| Crystal | Space group | Theory | Result |
|---|---|---|---|
| orthorhombic V12FeSi3 | Pmmm, #47 | r²SCAN | average net Bader charge per V atom 0.49 e; average net Bader charge per Fe atom -1.40 e; average net Bader charge per Si atom -1.48 e |
| orthorhombic Y7Rh2Pd2 | Imm2, #44 | r²SCAN | atomic volume 25.0 A^3/atom |
| Ga2Te5 | Cmc21 | r²SCAN+rVV10 | hole mass along the a-axis 0.24 mₑ; effective mass of holes in the c direction 0.59 mₑ; effective mass of holes in the b direction 3.5 mₑ |
| monoclinic Dy5(BO3)2F9 | C2/c, #15 | r²SCAN | 11 component of the elastic stiffness tensor in Voigt notation 166 GPa; 12 component of the elastic stiffness tensor in Voigt notation 94.0 GPa; 13 component of the elastic stiffness tensor in Voigt notation 76.6 GPa; 22 component of the elastic stiffness tensor in Voigt notation 226 GPa; 23 component of the elastic stiffness tensor in Voigt notation 117 GPa; 33 component of the elastic stiffness tensor in Voigt notation 270 GPa |